Relaxed structures from a DFT study of the reaction CH3C(O)CHC(CH2)O* → CH3C(O)CHCCH2* + O* on Si-terminated PtSi(011) (axes b < a < c) precovered with 15.8 Si per nm²

They can include metastable forms and reference structures, such as a clean host or a free molecule. Learned potentials proposed many of the starting structures, and made any amorphous part.

A slab (Pt48Si73), relaxed in rev-vdW-DF2 with the first 48 atoms held:
121
Lattice="13.2958 0 0 -5.9615 11.8844 0 0 0 30" pbc="T T F"
Si 6.135 1.099 6
Si 12.101 1.52 6
Si 1.321 4.07 6
Si 7.286 4.491 6
Si -3.494 7.041 6
Si 2.472 7.462 6
Si 4.988 10.012 6
Si -2.342 10.433 6
Pt 3.877 0.831 6.859
Pt 8.06 2.352 6.859
Pt -0.938 3.802 6.859
Pt 3.245 5.323 6.859
Pt 7.544 6.773 6.859
Pt -1.569 8.294 6.859
Pt 2.729 9.744 6.859
Pt 6.912 11.265 6.859
Pt 10.164 0.376 7.21
Pt 1.167 1.826 7.21
Pt 5.35 3.347 7.21
Pt 9.648 4.797 7.21
Pt 0.535 6.318 7.21
Pt 4.834 7.768 7.21
Pt -4.279 9.289 7.21
Pt 0.019 10.739 7.21
Si 7.906 0.108 8.069
Si 10.422 2.658 8.069
Si 3.091 3.079 8.069
Si 5.607 5.629 8.069
Si -1.723 6.051 8.069
Si 0.793 8.601 8.069
Si 6.758 9.022 8.069
Si -4.021 11.572 8.069
Si 4.608 0.151 9.099
Si 7.124 2.701 9.099
Si -0.206 3.122 9.099
Si 2.31 5.672 9.099
Si 8.275 6.093 9.099
Si -2.505 8.643 9.099
Si 3.461 9.065 9.099
Si 5.977 11.615 9.099
Pt 0.567 0.984 9.958
Pt 4.866 2.433 9.958
Pt 9.049 3.955 9.958
Pt 0.051 5.405 9.958
Pt 4.234 6.926 9.958
Pt 8.533 8.376 9.958
Pt -0.58 9.897 9.958
Pt 3.719 11.347 9.958
Pt 6.954 0.45 10.278
Pt 11.148 1.956 10.296
Pt 2.111 3.396 10.28
Pt 6.352 4.937 10.297
Pt -2.69 6.363 10.291
Pt 1.524 7.903 10.312
Pt 5.814 9.372 10.336
Pt -3.305 10.866 10.299
Si 2.907 1.281 11.114
Si 8.886 1.694 11.128
Si -1.914 4.245 11.129
Si 4.078 4.641 11.056
Si 6.565 7.227 11.134
Si -0.745 7.635 11.109
Si 1.752 10.207 11.123
Si 7.745 10.614 11.195
Si -0.383 1.27 12.201
Si 0.742 4.67 12.21
Si 9.273 7.585 12.189
Si -1.55 10.229 12.19
Si 4.378 10.537 12.203
Si 5.6 1.817 12.29
Si 8.054 4.236 12.272
Si 3.322 7.221 12.263
Pt 10.617 0.896 12.994
Pt 0.411 11.508 13.039
Pt 1.549 2.563 13.051
Pt 10.082 5.486 13.12
Pt 0.969 6.897 13.066
Pt -3.87 9.846 13.055
Pt 3.151 4.929 13.248
Pt 5.309 8.528 13.182
Pt 3.576 0.463 13.277
Pt -1.171 3.415 13.31
Pt 7.322 6.361 13.311
Pt -1.698 8.003 13.31
Pt 2.471 9.331 13.297
Pt 8.011 2.01 13.365
Pt 6.811 10.98 13.474
Pt 5.941 3.831 13.819
Si 4.987 6.229 14.148
Si 7.603 8.66 14.131
Si 0.185 9.305 14.147
Si 3.792 2.749 14.2
Si 9.894 3.239 14.239
Si -0.969 5.768 14.185
Si 2.698 11.636 14.212
Si 1.297 0.456 14.361
Si -0.424 11.859 15.344
Si 11.15 0.08 15.367
Si 0.947 2.701 15.555
Si 1.092 6.464 15.575
Si -3.507 9.43 15.565
Si 5.699 9.532 15.556
Si 11.909 2.322 15.672
Si 10.129 5.474 15.693
Si 2.665 4.759 15.798
Si 8.006 6.501 15.796
Si 2.126 8.659 15.759
Si -2.758 11.62 15.764
Si 6.005 2.426 15.906
Si -1.547 8.247 15.912
Si 8.305 1.868 16.013
Si 6.278 4.937 16.119
Si 4.404 6.36 16.421
Si 3.087 11.554 16.539
Si 3.648 2.7 16.616
Si 7.784 8.72 16.619
Si 0.161 9.819 16.56
Si 10.034 3.348 16.747
Si -1.042 6.082 16.735
Si 1.936 1.162 17.186
Si 4.08 8.671 17.178
